| Compound | Symmetry | Case | expt. | Theory | Remark | Result |
|---|---|---|---|---|---|---|
| Ta4VWMn2 intermetallic | P4/mmm | 1 + 1 superlattice | - | SevenNet-0 (machine-learned potential) | - | volume per atom 15.3 Å3/atom |
| ordered In2Te0.25Se0.25S0.5 | Pmm2 | 1 + 1 superlattice | - | HSE12s | doubtful | density of states N(E) averaged over approximately EF ± 0.4 eV 0.216 states/eV per atom |
| ordered Mo0.5W0.5Ge2 | Cmme | 2 + 2 superlattice | - | r2SCAN-L | - | density of states N(E) averaged over approximately EF ± 0.4 eV 0.255 states/eV per atom |
| ordered MgAgAs0.5P0.5 | P4/nmm | 4 + 4 superlattice | - | hybrid DFT (HSE06) | - | enthalpy of formation -0.35 eV atom⁻¹ |
| RuTiZrHfN4 | P2/m | 1 + 1 superlattice | - | DFT (PBEsol) | - | enthalpy of formation -1.31 eV atom⁻¹ |
| Pt2SnZrS2Se6 | Pm | 2 + 2 superlattice | - | rev-vdW-DF2 | - | directional harmonic mean hole mass ⟨1/mh*⟩⁻¹ 0.434 m0 |
| gold manganese rhodium sulfide (Au2MnRhS4) | P2 | 1 + 1 superlattice | - | MACE-MPA-0 (machine-learned potential) | - | elastic Debye temperature θD 227.4 K |
| OsRuAl4 intermetallic | Pmc21 | 1 + 1 superlattice | - | PET-MAD-S 1.6 (machine-learned potential) | - | bulk modulus 167 GPa |
| Y3PSbAs | P4/mmm | 1 + 1 superlattice | - | DFT (r2SCAN) | doubtful: the k-mesh, or the interpolation on it, may be too coarse | density of states N(E) averaged over approximately EF ± 0.4 eV 0.088 states/eV per atom |
| ordered TaPtSi0.25Ge0.75 | Pm | - | - | BEEF-vdW | - | density of states N(E) averaged over approximately EF ± 0.4 eV 0.496 states/eV per atom |
| cesium rubidium gold arsenide (CsRb2Au3As2) | R-3m | - | - | DFT (r2SCAN) | - | directional harmonic mean hole mass ⟨1/mh*⟩⁻¹ 0.621 m0 |
| ordered Zr0.5Ti0.5SiO4 | I-4m2 | 1 + 1 superlattice | - | DFT (PBEsol) | - | volume per atom 10.3 Å3/atom |
| zeta′-SnAu5 | - | - | formation enthalpy = -34.8 kJ/mol (ζ′, hcp) | hybrid DFT (HSE06) | - | enthalpy of formation -0.04 eV atom⁻¹ |
| ordered Hg0.75Zn0.25Se0.5Te0.5 | P3m1 | - | - | MACE-MPA-0+D3(BJ) (machine-learned potential) | - | volume per atom 30.7 Å3/atom |
| cubic perovskite YAlO3 | Pm-3m | - | YAlO3 (Pnma): refractive index = 1.95 (single crystal, at 370 nm, Ce-activated) | rSCAN | - | strong optical absorption onset E_onset at 10 μm⁻¹ 5.242 eV; 589 nm reflectivity 12.47 %; refractive index at a wavelength of 589 nm 2.092; optical constant k at λ = 589 nm 0.000; refractive index at a wavelength of 193 nm 2.699; optical constant k at λ = 193 nm 1.276 |
| MoWAsPBr2 | P3m1 | 1 + 1 superlattice | - | r2SCAN+D3(BJ) | - | density 7.643 g/cm³; average nearest-neighbor distance 2.530 angstrom; cell parameter a 3.254 angstrom; lattice constant c 12.93 angstrom; average distance between As and its 3 nearest neighbours 2.538 angstrom; average distance between P and its 3 nearest neighbours 2.453 angstrom |